Computed values

Formula	Symmetry	Functional	Formation energy from the elements [eV per atom]	observed
P4S5I2	P1	r2SCAN+rVV10	-0.09	-
Li₂SiF₆	P3̄1m, no. 162	HSE06	-3.24	Li2SiF6 (P321): formation enthalpy -688.9 kcal/mol (298 K)
Pt₅W₄Mg	P4/m, no. 83	PBE	-0.26	-
BeB₂C₂	Cc, no. 9	r2SCAN	-0.14	-